DFT results

FeCuGe (#63), lattice parameters set to FeCuSi values / HSE / density of electronic states g(E) within roughly 0.4 eV on either side of the Fermi level 0.245 states/eV per atom / largest local magnetic moment (spin contribution) 2.880 μB
Cu4PbSiS4Se2 (#8) / TASK / density of electronic states g(E) within roughly 0.4 eV on either side of the Fermi level 0.326 states/eV per atom
Au7Ni2In2 (#12) / GGA-PBEsol / density of electronic states g(E) within roughly 0.4 eV on either side of the Fermi level 0.794 states/eV per atom
NbW2Mo8 (C2/m), -1.6% biaxial strain in the (010) plane / TM / density of electronic states g(E) within roughly 0.4 eV on either side of the Fermi level 0.535 states/eV per atom
WTi2IrO8 (#35), -1.5% [001] uniaxial strain / DFT-LDA / density of electronic states g(E) within roughly 0.4 eV on either side of the Fermi level 0.206 states/eV per atom
RhCoRu2Ni2 (#8) / HSE (remark: doubtful: the run may have ended in a false, metastable or unconverged electronic or spin state) / density of electronic states g(E) within roughly 0.4 eV on either side of the Fermi level 0.521 states/eV per atom / spin polarisation near the Fermi level -2.48 % / largest local magnetic moment (spin contribution) 2.326 μB
MgSc5Ni3Au3 (#44) / r²SCAN / density of electronic states g(E) within roughly 0.4 eV on either side of the Fermi level 0.602 states/eV per atom
Cs2LiRuC6N6 (Fm-3m) / PBEsol+SOC / density of electronic states g(E) within roughly 0.4 eV on either side of the Fermi level 0.329 states/eV per atom / largest local magnetic moment (spin contribution) 0.616 μB / magnitude of the largest atomic orbital magnetic moment 0.141 μB
LaCo2Ge2 (#139) / r²SCAN / density of electronic states g(E) within roughly 0.4 eV on either side of the Fermi level 0.736 states/eV per atom
PdAgCuO4 (#74), +1% biaxial strain parallel to (001) / BLYP / density of electronic states g(E) within roughly 0.4 eV on either side of the Fermi level 0.500 states/eV per atom
WS3 (#2) / r²SCAN+rVV10 / density of electronic states g(E) within roughly 0.4 eV on either side of the Fermi level 0.222 states/eV per atom
Sn4SSe6Te (#156) / HSE06+D3(BJ) / density of electronic states g(E) within roughly 0.4 eV on either side of the Fermi level 0.105 states/eV per atom
Ti3WO8 (#71) / mBEEF / density of electronic states g(E) within roughly 0.4 eV on either side of the Fermi level 0.377 states/eV per atom / spin polarisation near the Fermi level 60.35 % / largest local magnetic moment (spin contribution) 0.932 μB
CrPS2 (C2/m) / HSE / density of electronic states g(E) within roughly 0.4 eV on either side of the Fermi level 0.193 states/eV per atom / largest local magnetic moment (spin contribution) 2.877 μB
Mo4Cr3WMn4Mg4 (#215) / r²SCAN (remark: doubtful) / density of electronic states g(E) within roughly 0.4 eV on either side of the Fermi level 0.722 states/eV per atom / spin polarisation near the Fermi level -1.36 % / largest local magnetic moment (spin contribution) 3.549 μB
Pd10CdGaAs2 (Pmmm), -1% biaxial strain in the (100) plane / r²SCAN / density of electronic states g(E) within roughly 0.4 eV on either side of the Fermi level 0.297 states/eV per atom / E_strain 1.908 meV per atom / ⟨σ_∥⟩ (tension positive) -1.925 GPa